First-principles data

formula  symmetry  method  result
Li2Cu2NpTe4  C2/m, no. 12  r²SCAN+rVV10  states at the Fermi level per eV per atom of its element (Cu 3d) 0.18; states at the Fermi level per eV per atom of its element (Np 6d) 0.12; states at the Fermi level per eV per atom of its element (Np 5f) 0.78; states at the Fermi level per eV per atom of its element (Te 5s) 0.005; states at the Fermi level per eV per atom of its element (Te 5p) 0.32
Cs3NbBr7  Cm, no. 8  r²SCAN+rVV10  mean Bader charge (Cs) 0.85 e; mean Bader charge (Nb) 1.98 e; mean Bader charge (Br) -0.65 e
ThPt2Si2  P4/nmm, no. 129  r²SCAN  unscreened plasma energy of free electrons 4.09 eV; least unscreened plasma energy over polarisations 2.35 eV; lowest plasmon 17.76 eV; sunlight absorbed by an opaque piece 49 %; daylight through a 10 nm film 27 %; width of hyperbolic range 0.00 eV
ZrPtCu4  F-43m, no. 216  r²SCAN  wavelength (dip in reflectance) 750 nm; reflectance (dip in reflectance) 28 %
Tl3ScPu2Se6  C2/m, no. 12  r²SCAN+rVV10 shifted to the HSE06 gap  refractive index at long wavelengths 2.75; electronic permittivity 7.56; refractive index at 589 nm 3.10; birefringence at long wavelengths 0.045; birefringence at 589 nm 0.267; onset of direct absorption at 1 per μm 1.96 eV
Mn7Sb10O18Br8  P-1, no. 2  r²SCAN+U+rVV10  largest spin moment within a sphere 4.21 μB
Na2MnCl5  Cmcm, no. 63  r²SCAN+U+rVV10  electrons per atom (filled shells, Mn 3d) 5.0; band centre from the valence band top (filled shells, Mn 3d) -3.40 eV; electrons per atom (filled shells, Cl 3p) 5.6; band centre from the valence band top (filled shells, Cl 3p) -1.57 eV
KPrPdO3  C2/m, no. 12  r²SCAN shifted to the HSE06 gap  refractive index at 589 nm (at 3° from c) 2.03; refractive index at 589 nm (nearly perpendicular to the bc plane) 2.30; refractive index at 589 nm (along b) 2.41
Ta3WMo  P-1, no. 2  r²SCAN  elastic constant (C44) 70.8 GPa; elastic constant (C55) 76.2 GPa; elastic constant (C66) 74.7 GPa; elastic constant (C14) 1.8 GPa; elastic constant (C15) -6.9 GPa; elastic constant (C16) -4.8 GPa
Ta2S3  P6_322, no. 182  r²SCAN  distance to the next valence band of its spin 0.00 eV
Sr8MgCu2  C2/m, no. 12  r²SCAN  states at the Fermi level per eV per atom of its element (Sr 4d) 0.88; states at the Fermi level per eV per atom of its element (Cu 3d) 0.051
LiAc3B2O8  P-3m1, no. 164  r²SCAN shifted to the HSE06 gap  onset of direct absorption at 1 per μm 6.12 eV; computed onset above band gap 0.26 eV; onset of direct absorption at 10 per μm 6.84 eV; direct absorption at 589 nm 0.00 per μm; efficiency of an ideal solar cell 0.5 μm thick by direct absorption 0.0 %
AgTe2Se  I4/mmm, no. 139  r²SCAN+rVV10  field gradient Vzz (Ag) 1.36 ×10²¹ V/m²; field gradient's asymmetry (Ag) 0.00; field gradient Vzz (Te) -39.9 ×10²¹ V/m²; field gradient's asymmetry (Te) 0.25; field gradient Vzz (Se) -33.2 ×10²¹ V/m²; field gradient's asymmetry (Se) 0.00
Ba2PrSbO6  R-3  r²SCAN  field gradient Vzz (Ba) 3.52 ×10²¹ V/m²; field gradient's asymmetry (Ba) 0.00; quadrupole coupling size (Ba) 20.1 MHz; highest NQR line (Ba) 10.0 MHz; field gradient Vzz (Sb) 0.21 ×10²¹ V/m²; field gradient's asymmetry (Sb) 0.00
Pd6Ga2Al  P4_2/mnm, no. 136  r²SCAN  plasma frequency 5.10 eV; rms Fermi velocity 6.64 ×10⁵ m/s; resistivity times mean free path 14.1 ×10⁻¹⁶ Ω m²; lowest plasma frequency 4.70 eV; highest plasma frequency 5.29 eV; resistivity times mean free path along best axis 13.5 ×10⁻¹⁶ Ω m²
CsTlUCl6  P-31c, no. 163  r²SCAN+U  magnetisation 0.071 T
SrCaPd2Ga4  Amm2  r²SCAN  permittivity at 633 nm (ε1) -6.1; permittivity at 633 nm (ε2) 12
Y2CoRuO6  P2_1/c, no. 14  r²SCAN+U  distance to the next valence band of its spin 0.43 eV
BaAgSb  P-6m2, no. 187  r²SCAN+rVV10 shifted to the HSE06 gap  refractive index at long wavelengths 3.41; electronic permittivity 11.6; refractive index at 589 nm 5.15; birefringence at long wavelengths 0.624; birefringence at 589 nm 1.382; onset of direct absorption at 1 per μm 1.25 eV
LaRh2GaSi  I4mm  r²SCAN  field gradient Vzz (Ga) 1.39 ×10²¹ V/m²; field gradient's asymmetry (Ga) 0.00; quadrupole coupling size (Ga) 5.76 MHz; highest NQR line (Ga) 2.88 MHz; field gradient Vzz (Si) 2.17 ×10²¹ V/m²; field gradient's asymmetry (Si) 0.00
RbIrHCl6  Pm  HSE  computed least direct gap 1.45 eV
LaZr5  P-6m2  r²SCAN  plasma frequency 2.95 eV; rms Fermi velocity 2.90 ×10⁵ m/s; resistivity times mean free path 19.2 ×10⁻¹⁶ Ω m²; lowest plasma frequency 2.17 eV; highest plasma frequency 3.27 eV; resistivity times mean free path along best axis 16.8 ×10⁻¹⁶ Ω m²
InSn2S3  Immm  r²SCAN  mean Bader basin volume (In) 20.4 Å³; mean Bader basin volume (Sn) 21.9 Å³; mean Bader basin volume (S) 26.3 Å³
Mg2HfPt  F-43m, no. 216  r²SCAN  gap slope with pressure 18.8 meV/GPa; computed gap slope with log volume -2.17 eV; computed least direct gap slope with log volume -1.42 eV; hydrostatic bulk modulus 115 GPa
ZnIn2Ga3  Cm, no. 8  r²SCAN  mean Bader charge (Zn) -0.17 e; mean Bader charge (In) 0.27 e; mean Bader charge (Ga) -0.12 e
Al7S10  R32  r²SCAN  electrons outside the atoms per formula unit 0.41
Fe2O(CO3)2  C2/c, no. 15  r²SCAN+U+rVV10  net magnetic moment 0.0 μB/atom
Sc2NiGe  P2_1/m, no. 11  r²SCAN  electrons per atom (filled shells, Sc 3d) 1.8; band centre from the Fermi level (filled shells, Sc 3d) -1.91 eV; electrons per atom (filled shells, Ni 3d) 8.9; band centre from the Fermi level (filled shells, Ni 3d) -2.05 eV; electrons per atom (filled shells, Ge 4s) 1.5; band centre from the Fermi level (filled shells, Ge 4s) -8.92 eV
ZnIn5  C2/m, no. 12  r²SCAN  plasma frequency 9.57 eV; rms Fermi velocity 14.1 ×10⁵ m/s; resistivity times mean free path 7.94 ×10⁻¹⁶ Ω m²; lowest plasma frequency 8.93 eV; highest plasma frequency 10.37 eV; resistivity times mean free path along best axis 6.95 ×10⁻¹⁶ Ω m²
C13H11CuN3O6  P-1  HSE  sizes of the largest moments within atomic spheres (Cu) 0.73 μB
Pb2Pa2O7  Cmmm, no. 65  r²SCAN  computed least direct gap 2.64 eV; computed band gap with spin-orbit coupling 2.29 eV
Pr2CBr  P6_3/mmc, no. 194  r²SCAN  width of hyperbolic range 0.71 eV; mean interband ε2 from 800 to 2500 nm 2.0